Calculated properties

* Sc5Al3(110) slab [P4/mmm], 6.6 Å thick layer: DFT-r2SCAN γ_surf 1.33 J/m^2
* CsLiMgS2 [I-4m2], neutral Cs vacancy, 25-atom cell, from the pure elements: optPBE-vdW (remark: doubtful: it includes the strain energy of another functional's geometry) energy of formation 3.91 eV
* UIr2Si2 [I4/mmm], neutral U vacancy, 30-atom cell: DFT-r2SCAN density of electronic states g(E) within roughly 0.4 eV on either side of the Fermi level 0.458 states/eV per atom, spin polarization P close to the Fermi level 5.41 %, M_tot per cell 3.566 μ_B, maximum atom-resolved spin moment 2.350 μ_B
* Pt2S3Se, two-dimensional crystal: DFT-PBEsol CBM depth below vacuum 4.53 eV